## Hf2ZnN (space group P63/mmc)
DFT-PBEsol results
resistivity ρ at 300 K: 38.4 micro-ohm cm

## Bi2Se(10-13) slab (space group #164)
r2SCAN+rVV10 results
surface energy: 0.36 J/m²

## CdCaO2 (space group #123)
DFT-r2SCAN results
κL along a at 300 K (BTE, r2SCAN): 12.58 W/(m K)
r2SCAN lattice thermal conductivity κL in the b direction at 300 K from the phonon Boltzmann equation: 12.58 W/(m K)
lattice thermal conductivity along [001] at 300 K obtained by solving the BTE with r2SCAN force constants: 10.81 W/(m K)
cutoff MFP giving half of the total lattice thermal conductivity at 300 K by the BTE with the r2SCAN meta-GGA: 141.2 nm
direction-averaged phonon thermal conductivity of the isotopically pure crystal at 300 K from the Boltzmann transport equation with r2SCAN: 12.15 W/(m K)
relative weight of four-phonon processes in the scattering of heat-conducting phonons at 300 K (r2SCAN Boltzmann transport): 14.3 %

## Al2CoY (space group #63)
DFT-r2SCAN results
mean interband contribution to Im ε between 800 and 2500 nm: 28.0
mean absorption cross section per unit volume of a small sphere in water at wavelengths from 700 to 1350 nm: 6.1 μm² per μm³
mean absorption cross section per unit volume of a small sphere in water at wavelengths from 400 to 700 nm: 16.5 μm² per μm³

## Hg2MgTe3 (space group #44), temperature: 300
DFT-r2SCAN results
largest eigenvalue of κ_lat (r2SCAN, phonon BTE, T = 300 K): 0.86 W/(m K)
direction-averaged phonon thermal conductivity of the isotopically pure crystal at 300 K from the Boltzmann transport equation with r2SCAN: 0.76 W/(m K)
relative weight of four-phonon processes in the scattering of heat-conducting phonons at 300 K (r2SCAN Boltzmann transport): 33.3 %
cutoff MFP giving half of the total lattice thermal conductivity at 300 K by the BTE with the r2SCAN meta-GGA: 49.2 nm
κL along a at 300 K (BTE, r2SCAN): 0.86 W/(m K)
r2SCAN lattice thermal conductivity κL in the b direction at 300 K from the phonon Boltzmann equation: 0.61 W/(m K)

## MnPt5 (space group Cmmm)
r2SCAN+DMFT at 600 K with a fixed double counting, paramagnetic, with an assumed rate for phonons results
remark: with mostly assumed scattering
ρ(T = 600 K) calculated within DMFT: 34 micro-ohm cm
DMFT Seebeck coefficient at 600 K: -0.7 uV/K

## B3 BeTe, temperature: 300
Boltzmann equation in the hybrid HSE06 results
HSE06-BTE ⟨κl⟩ at 300 K: 87.15 W/(m K)
smallest principal value of the HSE06 BTE lattice thermal conductivity tensor at 300 K: 87.15 W/(m K)
lattice thermal conductivity anisotropy ratio κ_max/κ_min at 300 K (BTE, HSE06): 1.00
average phonon linewidth as a percentage of frequency at 300 K from a BTE calculation at the HSE06 level: 0.18 %
wave-like tunneling fraction of κL at 300 K from the Boltzmann transport equation with HSE06: 0.24 %

## K4U5O15(TeO3)2 (space group P-1)
DFT-HSE06 results
computed lowest direct bandgap: 3.80 eV